crystal	space group	case	theory	remark	formation enthalpy [eV]
Ba1 Si6	Cmcm, orthorhombic	neutral B interstitial (B(i)), Si-rich case, periodic cell with 28 atoms	PET-OMat-S (machine-learned potential)	-	1.57
Fe1 Pt1 Rh2	P4/mmm, tetragonal	neutral Rh monovacancy (V(Rh)), 32-atom host supercell, chemical potentials taken from the elemental phases	r²SCAN	-	1.93
Ge1 In2 Na2 Se6	Cc, monoclinic	neutral Se monovacancy (V(Se)) (site 2 of 6), 44-atom host supercell, chemical potentials taken from the elemental phases	r2SCAN+D3(BJ)-ATM	doubtful: it includes the strain energy of another functional's geometry	1.43
Co2 La2 Si1	R-3m, rhombohedral	neutral La monovacancy (V(La)), 35-atom host supercell, chemical potentials taken from the elemental phases	PET-OMAD-S (machine-learned potential)	doubtful: it relaxed to a cell whose proportions differ from the given one's by over 8%	2.51